{"compound": "famatinite Cu3SbS4", "space_group": "I-42m", "method": "r²SCAN", "cell length a [Å]": 5.370, "length of lattice vector c [Å]": 10.74, "experiment": "a = 5.384, c = 10.77 Å (famatinite, tetragonal)"}